Simulation summary

compound, space group, case, functional, remark, result
NH3 adsorbed on Ru(10-15) precovered with 0.6 cymene per nm², -, "1.69 nm² cell, cymene: p-cymene", rev-vdW-DF2, this method missed its lab check on clean surfaces; the search may have missed a lower arrangement of the layer, adsorption energy E_ads (negative = bound) -1.21 eV
MgO, Fm-3m, "Hg on Mg's site, net spin 2 μB at charge +2 and 1 μB at charge +1", DFT-HSE06, -, E(2+/+) - E_VBM 0.50 eV; E_CBM - E(2+/+) 6.04 eV
"(101) facet of anatase TiO2, fluorinated with 10.3 F per nm²", -, "reaction Ti(NMe2)2* + F* + HNMe2(g) → Ti(NMe2)3* + HF(g) at a top Ti atom (originally bonded to 4 O and 2 F), periodic surface cell, 1.16 nm² in area", rev-vdW-DF2//r2SCAN+rVV10, not checked against measurements; a state may be metastable, reaction energy for uptake of the ligand 1.64 eV
missing Si atom near the SiO2/4H-SiC(1-100) interface, -, "5.5 Å inside the 4H-SiC as measured from interface 1, site with 4 bonds to C", TASK, one site in one model; the same calculation in HSE06 missed its lab check, defect effective U parameter centered on charge state -2 0.51 eV; defect effective U parameter centered on charge state -3 0.45 eV
gaseous SiOBr, -, name: bromooxosilicon, G0W0@ωB97X-D3(BJ)//ωB97X-D3(BJ), not checked against measurements, "vertical ionization energy from occupied level 1 (counted from the HOMO, degenerate levels as one) 10.1 eV; vertical ionization energy from occupied level 2 (counted from the HOMO, degenerate levels as one) 11.4 eV; vertical ionization energy from occupied level 3 (counted from the HOMO, degenerate levels as one) 11.7 eV; vertical ionization energy from occupied level 4 (counted from the HOMO, degenerate levels as one) 11.8 eV; vertical ionization energy from occupied level 5 (counted from the HOMO, degenerate levels as one) 12.6 eV; vertical ionization energy from occupied level 6 (counted from the HOMO, degenerate levels as one) 12.9 eV"
third saddle point on the path by which the OH⁻ anion cleaves the Si–N bond of the silicon nitride model compound SiF3-NHSi(NH2)3 in water, -, "3 further explicit waters, etchant at 1 mol/L, associative path; at this point: H transfer", B3LYP-D4/C-PCM, -, interatomic distance r(Si-N) for the bond to the departing group 2.033 Å; magnitude of the imaginary frequency ν‡ 654 1/cm
amorphous Ga-Zn oxide (Ga:Zn = 1:5), -, "Zn atom (bonded to 4 O; 2.84 Å from the defect) at an O vacancy holding one H (charge +1; as H on metal; the missing O was bonded to 1 Ga and 2 Zn; nearest metals Zn at 1.7 Å, Zn at 1.9 Å, Ga at 2.4 Å, Zn at 2.8 Å and Zn at 2.8 Å)", HSE06 on r2SCAN geometries, such values missed their lab check; a learned potential made the glass, ⁶⁷Zn NMR quadrupolar coupling parameter C_Q 21.2 MHz
hexagonal La2O3, P-3m1, "Hf on La's site next to Hf on La's site, charge +2, on the O site with 4 La at 2.37 to 2.45 Å, atom: Hf with 6 O at 2.07 to 2.22 Å, part of the defect", PBEsol ΔSCF on r2SCAN geometries, "such values missed their lab check, which had only other elements; the frozen core may make Hf's shifts 10 to 20% too large", Hf 4f core-level binding energy shift relative to substitutional Hf on the La site in charge state +1 0.09 eV
one F atom on free-standing graphene with a 21.8° tilt boundary of pentagons and heptagons, -, -, RPBE-D3(0) on r2SCAN+rVV10 geometries, "r2SCAN+rVV10 missed the one such barrier measured; bonds of the sheet break open; partly strain, at r2SCAN+rVV10's lattice constant", "TS energy for crossing the sheet (free-atom reference) 3.04 eV; permeation transition-state energy relative to ½ F2 4.01 eV; transition-state energy for passing through, relative to an adatom on the pristine sheet 4.57 eV"
amorphous indium-zinc oxide (1:3 In:Zn), -, "O atom (bonded to 5 Zn; to 4 Zn without the defect; 3.17 Å from the defect) at interstitial H (charge -1; as H on metal; nearest metals Zn at 1.6 Å, Zn at 2.4 Å, Zn at 2.4 Å, Zn at 2.7 Å and Zn at 3.2 Å)", HSE06 on r2SCAN geometries, such values missed their lab check; a learned potential made the glass; usually not the lowest form at this charge; includes a lasting rearrangement of the glass, oxygen-17 quadrupolar coupling C_Q 2.69 MHz
splitting of adsorbed SiH2Br2 into adsorbed SiH2Br and one bromine adatom on the silicon-terminated (210) face of HfSi (axis lengths b < c < a), -, -, RPBE//rev-vdW-DF2, it probably has a faster way to split, E_a from the adsorbed reactant 0.14 eV; E_TS relative to the gas-phase reactant -0.74 eV
rutile GeO2, P42/mnm, "Si on Ge's site next to Si on Ge's site, charge 0, atom: O with 2 Si at 1.81 to 1.88 Å and 1 Ge at 1.90 Å, 1.8 Å from the defect", HSE06 ΔSCF on r2SCAN geometries, such values missed their lab check, O 1s core-level binding energy shift from the defect-free crystal 0.02 eV
"polar orthorhombic (Pca21) ZrO2 with Al on 6.25% of the cation sites, Si on 3.12% of the cation sites and compensating vacancies on 1.56% of the O sites", -, "stress-free, one quasi-random Zr29Al2SiO63 cell, uniform polarization reversal with oxygen crossing the cation planes, through Pbcm", r2SCAN+rVV10, the polar phase is strongly distorted, volume per cation site at the transition state 32.90 Å³; calculated band gap (at the transition state) 3.98 eV
gaseous Y(NCO)3, -, name: tris(isocyanato)yttrium, ωB97M-V without VV10//ωB97X-D3(BJ), not checked against measurements, static electronic polarizability (α_xx + α_yy + α_zz)/3 15.4 Å³
amorphous In-Zn oxide (In:Zn = 1:2), -, "Zn atom (bonded to 4 O; 2.73 Å from the defect) at an O vacancy (charge 0; the missing O was bonded to 1 In and 3 Zn; nearest metals Zn at 1.7 Å, Zn at 1.8 Å, In at 2.2 Å, Zn at 2.7 Å and In at 3.0 Å)", HSE06 on r2SCAN geometries, such values missed their lab check; a learned potential made the glass; it may ionize in a larger cell; includes a lasting rearrangement of the glass, ⁶⁷Zn NMR quadrupolar coupling parameter C_Q 20.9 MHz
"hydroxylated m-HfO2(-111), OH_t = 2.3 nm⁻² and OH_br = 2.3 nm⁻² (t = terminal, br = bridging)", -, "reaction O-H* + NiCp2 → O-Ni(C5H5)* + CpH (first ligand exchange), slab model with a 1.31 nm² lateral cell", transition-state theory on rev-vdW-DF2//r2SCAN+rVV10, r2SCAN+rVV10 missed its lab check on barriers; a higher saddle may lie on the way; a spin crossing wasn't calculated; the saddle may be that of another motion, "log10[k(100 °C)/s⁻¹], starting from an intermediate 1.3; log10[k(200 °C)/s⁻¹], starting from an intermediate 4.0; log10[k(300 °C)/s⁻¹], starting from an intermediate 5.7; log10[k(400 °C)/s⁻¹], starting from an intermediate 6.9"